First-principles data

optB88-vdW//r2SCAN+rVV10 predicts that the reaction Ru(chd)(CO)3 → Ru(chd)(CO)3* (between the inhibitors; Ru(chd)(CO)3 = tricarbonyl(1,3-cyclohexadiene)ruthenium) at a full inhibitor layer of bis(dimethylamino)dimethylsilane (bound by SiMe2(NMe2)2 → SiC6H17N2* + ½ H2; 1.9 per nm²) on bare ruthenium(0001) (lateral cell area: 1.57 nm²) (remark: not checked against measurements; the inhibitors move aside, over an unknown barrier; the top may be a constrained point on the way into the layer) has a transition-state energy (relative to the separated reactants) of 0.16 eV and an activation barrier (from the adsorbed state) of 0.88 eV.
DFT-HSE06 predicts that Al0.75Sc0.25N (wurtzite), Y content 2.08% of cation sites (0 GPa, Al35Sc12YN48 quasirandom supercell, single configuration) has a static permittivity perpendicular to c (at fixed strain) of 9.05 and a static permittivity along c (at fixed strain) of 12.08.
LAK + Landauer transport predicts that Ta_Si substitution at the Σ11 (113)[1-10] STGB in CaF2-type CoSi2 (solute coverage of 2.13 nm⁻²) (remark: the same calculation in r2SCAN missed its lab check on pure metals' clean boundaries; may not be converged) has a specific resistance added to the clean boundary's of 1.33 fΩ m², a specific resistance of 3.39 fΩ m², a mean electron reflection probability of 73.0 % and a Landauer conductance per area of 0.2151 ×10¹⁵ S/m².
vdW-DF2 predicts that HF adsorbed on TiN(111) terminated by a complete O layer on the sites of the next N layer (1.08 intact molecules per nm²) (remark: not checked against measurements; an idealized termination) has an adsorption energy (negative if bound) of -0.24 eV.